Computed values

TiMoReS6 [Cm], at 1.5 GPa; r2SCAN+D3(BJ) (remark: without LO-TO splitting); highest-frequency Γ mode without LO–TO splitting 434 cm^-1
kotulskite (PdTe) [P63/mmc], biaxial ε∥ = +0.5%, (0001) plane; DFT (r2SCAN) (remark: without LO-TO splitting); highest-frequency Γ mode without LO–TO splitting 170 cm^-1